Computed values

| crystal | symmetry | theory | Cu 3d electron count per atom (filled states) | occupied Cu 3d band centre relative to E$_{F}$ [eV] | Zn 3d electron count per atom (filled states) | occupied Zn 3d band centre relative to E$_{F}$ [eV] |
|---|---|---|---|---|---|---|
| Ca2Cu2Zn15 | R-3m | DFT (r2SCAN) | 9.8 | -3.03 | 10 | -7.75 |